Calculated properties

| formula | case | functional | remark | ¹⁷O C_Q [MHz] | asymmetry parameter η of the electric field gradient tensor |
|---|---|---|---|---|---|
| amorphous In-Ga oxide (In:Ga = 1:2) | O atom (bonded to 3 In and 1 Ga; 2.73 Å from the defect) at an O vacancy holding one H (charge +1; as H on metal; the missing O was bonded to 1 In and 2 Ga; nearest metals Ga at 1.7 Å, In at 2.0 Å, Ga at 2.6 Å, Ga at 3.3 Å and In at 3.4 Å) | r²SCAN | such values missed their lab check; a learned potential made the glass | -3.15 | 0.64 |